Simulation summary

r2SCAN predicts that F interstitial in amorphous In2O3 (-1 charge state, F as fluoride coordinated to three In atoms at 2.21, 2.22 and 2.44 Å) (remark: a learned potential made the glass) has a highest harmonic wavenumber of the defect's atoms, with the host held of 363 cm-1 and a Bader charge of that F of -0.80 e.